Calculated properties

LiGeSi2As3 in Pnma
functional: r²SCAN+rVV10
weighted surface energy γ̄ (Wulff shape): 0.45 J m⁻²
area fraction of the dominant facet family in the Wulff shape: 48 %
ECS flatness: 1.05
particle elongation (Gibbs–Wulff construction): 2.48
sphericity (Wulff construction): 0.81
nanoparticle formation energy (size 5 nm): -0.128 eV/atom

Ca4Fe14O25 in R32, no. 155
functional: r²SCAN+U
energy relative to competing phases: 18 meV per atom

YSc3O6 in Ia-3, no. 206
functional: HSE06
total magnetic moment per atom: 0.0 μB per atom

aragonite (calcium carbonate), start: r²SCAN
functional: G0W0 from r²SCAN
minimum direct band gap Eg (G0W0 on r2SCAN): 8.01 eV
energy difference between the lowest direct and fundamental quasiparticle gaps (G₀W₀, r²SCAN starting point): 0.00 eV

LaAg3Al4O12 in Im-3
functional: r2SCAN
ΔEf: -2.2 eV/atom

Mg5Tl2In12Si5Sb2As2P20 in C2
functional: r2SCAN
energy relative to competing phases: 26 meV per atom

Sc4InN3 in P6_3/mmc, no. 194, (10-10) slab
functional: r2SCAN
surface formation energy: 1.5 J m⁻²

NbRh3 in P6_3/mmc, no. 194, (10-10) slab
functional: r2SCAN
surface formation energy: 2.6 J m⁻²

Cd2Al2Te5 in C2, no. 5
functional: r²SCAN+rVV10
calculated E_gap: 2.0 eV

Cu2AuBeZn in I4mm, no. 107
functional: r2SCAN
total magnetic moment per atom: 0.0 μB per atom

Zr3TiIn4Si6Te2 in Pm
functional: r²SCAN+rVV10
ΔEf: -0.6 eV/atom

Na18Mg18RhSnBi16 in P4mm, no. 99
functional: r²SCAN+rVV10
mean atomic volume: 28 A^3/atom

NaHoSn2Se4 in Pbam
functional: r2SCAN
remark: 4f moments left out
total magnetic moment per atom: 0.0 μB per atom

Cu2NiSiS4 in Fmm2, (010) surface
functional: r2SCAN
r2SCAN-calculated energy of nondissociative adsorption of H2: -0.17 eV

Sr3Cu2F12 in Ia-3d, no. 230
functional: r2SCAN
calculated E_gap: 2.2 eV

MnTh2N3 in Immm, no. 71, (001) slab
functional: r²SCAN+rVV10
electron work function: 2.6 eV

CaPbN in P4/nmm, no. 129
functional: r²SCAN+rVV10
shear modulus μ: 23 GPa
Young modulus: 59 GPa

BaPdSe2 in Cmcm, no. 63
functional: r2SCAN
mean atomic volume: 29 A^3/atom

Na4LiCu5O6F2 in P2_1/m, no. 11
functional: r²SCAN+U
shear modulus μ: 33 GPa
Young modulus: 83 GPa

MnHf3Se7 in R-3
functional: r²SCAN+rVV10
calculated E_gap: 1.1 eV

GaAlO3 in R3c, no. 161
functional: HSE06
bulk modulus calculated with the HSE06 hybrid functional: 245 GPa
shear modulus calculated with the HSE06 hybrid functional: 132 GPa
HSE06 Young's modulus: 335 GPa

BaSrCaH4Cl2 in P4/nmm, no. 129
functional: r2SCAN
ΔEf: -1.4 eV/atom

Heusler Fe2TiSn in Fm-3m, (311) surface
functional: r²SCAN+rVV10
surface formation energy: 2.2 J m⁻²

MoIr2 in C2/c, no. 15
functional: r2SCAN
volumetric mass density: 18.35 g/cm³
energy relative to competing phases: 6 meV per atom
cohesive energy: 6.98 eV/atom
density of states at the Fermi level: 0.53 per eV per atom

CaNi8Al10 in P4/mmm, no. 123, no spin
functional: r2SCAN
mean atomic volume: 14 A^3/atom

Ni4TiGeRe4Te2O28 in P312, no. 149
functional: r²SCAN+U+rVV10
bulk modulus B0: 64 GPa

Al7Te8I3Cl2 in P1
functional: r²SCAN+D4
volumetric mass density: 4.11 g/cm³
energy relative to competing phases: 22 meV per atom

Mn2Ir3Au2 in I4/mmm, no. 139
functional: r2SCAN
bulk modulus B0: 189 GPa

TlGa5(OH)6F12 in P-1, no. 2
functional: r2SCAN
ΔEf: -2.1 eV/atom

TiTa6CrP8 in Cmm2, no. 35
functional: PBEsol
total magnetic moment per atom: 0.0 μB per atom

CaIn2P2 in P-6m2
functional: HSE06+D3
calculated direct gap Eg^dir: 1.34 eV
calculated fundamental gap including spin–orbit effects: 0.81 eV
volumetric mass density: 4.62 g/cm³
energy relative to competing phases: 69 meV per atom

Zr3Zn17 in Im-3
functional: r2SCAN
mean atomic volume: 16 A^3/atom